Pd8Ag (I4/mmm), (001) plane strained biaxially by +2.4% by SevenNet-l3i5 (machine-learned potential) → E_strain 5.733 meV per atom, average of the two in-plane principal stresses (tension taken as positive) 2.244 GPa
In3Ga4SbAs6 (Cm), -1% biaxial strain in the (001) plane by DFT-PBEsol → E_strain 2.228 meV per atom, average of the two in-plane principal stresses (tension taken as positive) -1.284 GPa
Fe7Sn (I4/mmm), under uniaxial strain of -3% in the [001] direction by PET-OMat-S (machine-learned potential) → E_strain 2.353 meV per atom, uniaxial stress σ (positive in tension) -2.078 GPa
Cd2Al2Se3Te2 (P-3m1), (0001) plane strained biaxially by +3% by r2SCAN+D3(BJ) → E_strain 14.38 meV per atom, average of the two in-plane principal stresses (tension taken as positive) 2.822 GPa
Sn4Ge4SeSTe6 (Pm), (001) plane strained biaxially by +1% by DFT-PBEsol → E_strain 1.235 meV per atom, average of the two in-plane principal stresses (tension taken as positive) 0.789 GPa
Ti3Fe2Pd (P4/mmm), (001) plane strained biaxially by +1% by MACE-MPA-0 (machine-learned potential) → E_strain 0.935 meV per atom, average of the two in-plane principal stresses (tension taken as positive) 1.044 GPa
MoP (P6_3/mmc), ε_biax = +2% in the (0001) plane, all other strains zero by PET-OMat-S (machine-learned potential) → E_strain 13.29 meV per atom, average of the two in-plane principal stresses (tension taken as positive) 7.163 GPa
CsNaMgPb (Ama2), under uniaxial strain of +0.75% in the [001] direction by DFT-PBEsol → E_strain 0.124 meV per atom, uniaxial stress σ (positive in tension) 0.158 GPa
MnFe8Pt2Pd (Amm2), under +4.5% shear between [001] and [010] by MACE-MPA-0 (machine-learned potential) (remark: not the ground state) → E_strain 1.410 meV per atom, τ 0.836 GPa
Pd6Se (R-3m), under uniaxial strain of -2% in the [1-100] direction by GFN1-xTB (tight binding) → E_strain 0.701 meV per atom, uniaxial stress σ (positive in tension) -0.629 GPa
Cr3FeCo4 (I4/mmm), (001) plane strained biaxially by +3% by MEAM (force field) (remark: doubtful: it relaxed to a cell whose proportions differ from the given one's by over 8%) → E_strain 2.485 meV per atom, average of the two in-plane principal stresses (tension taken as positive) 0.281 GPa
HfTiGe2O8 (Imm2), (001) plane strained biaxially by +1.5% by DFT-PBEsol → E_strain 4.781 meV per atom, average of the two in-plane principal stresses (tension taken as positive) 5.030 GPa
SrSiO3 (Pm-3m), (001) plane strained biaxially by -1.5% by DFT (LDA) → E_strain 5.674 meV per atom, average of the two in-plane principal stresses (tension taken as positive) -6.463 GPa
α-quartz GeO2 (P3121), +0.75% uniaxial strain along [1-100] by PET-MAD-S 1.6 (machine-learned potential) → E_strain 0.120 meV per atom, uniaxial stress σ (positive in tension) 0.361 GPa
La2NiO4 (I4/mmm), +1.8% shear strain between [100] and [001] by MACE-MPA-0 (machine-learned potential) (remark: not the ground state) → E_strain 1.003 meV per atom, τ 1.315 GPa
Ca3SiO (Imma), -4.5% biaxial strain in the (010) plane, other dimensions held by DFT-r2SCAN → E_strain 51.67 meV per atom, average of the two in-plane principal stresses (tension taken as positive) -9.685 GPa
GeSi2O6 (C222), ε_biax = +1.6% in the (001) plane, all other strains zero by DFT-PBEsol → E_strain 5.246 meV per atom, average of the two in-plane principal stresses (tension taken as positive) 3.740 GPa
Pd8Ga6SnGe (R3), (0001) plane strained biaxially by +1% by PET-OMAD-S (machine-learned potential) → E_strain 1.704 meV per atom, average of the two in-plane principal stresses (tension taken as positive) 1.768 GPa
Mg2Sc2O5 (P6_3/mmc), uniaxial strain ∥ [1-100]: -4.5%, transverse dimensions constant by SevenNet-l3i5 (machine-learned potential) → E_strain 19.53 meV per atom, uniaxial stress σ (positive in tension) -11.40 GPa
alpha-Y2Si2O7, under uniaxial strain of -0.5% in the [001] direction by DFT-PBEsol → E_strain 0.151 meV per atom, uniaxial stress σ (positive in tension) -0.805 GPa
Ag3AsS4 (Pmn2_1), (100) plane strained biaxially by +2% by DFT-PBEsol → E_strain 4.588 meV per atom, average of the two in-plane principal stresses (tension taken as positive) 1.722 GPa
CuAgCdGeSe2Te2 (P1), -2% uniaxial strain along [010] by DFT-r2SCAN → E_strain 1.180 meV per atom, uniaxial stress σ (positive in tension) -0.642 GPa
CrN (I4/mmm), +2% biaxial strain in the (110) plane, other dimensions held by PET-OMat-S (machine-learned potential) → E_strain 7.779 meV per atom, average of the two in-plane principal stresses (tension taken as positive) 7.208 GPa
Hg3Zn5S5Se3 (P3m1), -0.5% biaxial strain in the (0001) plane by Stillinger-Weber (force field) → E_strain 0.404 meV per atom, average of the two in-plane principal stresses (tension taken as positive) -0.570 GPa